DFT results

crystal & symmetry & case & method & result \\
\hline
Pd$_{11}$Zr$_{9}$ & I4/m & under 16 GPa pressure & rSCAN & density of states within about 0.4 eV of the Fermi energy 0.775 states/eV per atom \\
NbPt3S3Se5 & P3m1 & - & MS0 & density of states within about 0.4 eV of the Fermi energy 0.305 states/eV per atom \\
Pt$_{3}$VSe$_{6}$Te$_{2}$ & P3m1 & - & rev-vdW-DF2 & density of states within about 0.4 eV of the Fermi energy 0.477 states/eV per atom; spin polarization around the Fermi energy 45.55 %; largest local magnetic moment (spin contribution) 1.675 Bohr magnetons \\
Cu4Ag2PdIn3Sn2 & Pm & +1% uniaxial strain along [001] & HSE12s & density of states within about 0.4 eV of the Fermi energy 0.292 states/eV per atom \\